Simulation summary

We ran PW91 on GaAlAg₂Te₄ [I-4, No. 82] and found that its mean electron effective mass is 0.07 electron masses. When a sheet of PtS2 [P-3m1] (2 layers) is calculated with optB88-vdW, the mean electron effective mass is 0.39 electron masses. We ran LDA on ZrGe2O6 [C222] and found that its mean electron effective mass is 0.88 electron masses. We ran PBEsol on SiGe₃N₄O₂ [P1, No. 1] and found that its mean electron effective mass is 0.37 electron masses. We ran PBE on a sheet of Ga₂InAl₅Se₈ and found that its mean electron effective mass is 0.54 electron masses. We ran PBEsol on Ti4SnGeO12 [C222] and found that its mean electron effective mass is 2.44 electron masses. When KCsPO₃F [Pnma, No. 62] is calculated with LAK, the mean electron effective mass is 0.47 electron masses. When a sheet of ordered In₀.₅Ga₀.₅S [P6₃mc, No. 186] (1-layer-thick film) is calculated with r²SCAN+D3(BJ), the mean electron effective mass is 0.23 electron masses. When a sheet of alpha-PtO₂ [P-3m1, No. 164] (2-layer) is calculated with rev-vdW-DF2, the mean electron effective mass is 1.10 electron masses. When Li₈H₆O₆BrCl [Pm, No. 6] is calculated with r²SCAN+D3(BJ), the mean electron effective mass is 0.57 electron masses. We ran PBE+D3(BJ) on Al₂Mg₃S₆ [Pnnm, No. 58] and found that its mean electron effective mass is 0.26 electron masses. We ran r2SCAN on PbMgSeTe [R3m, No. 160] (remark: doubtful) and found that its mean electron effective mass is 0.24 electron masses.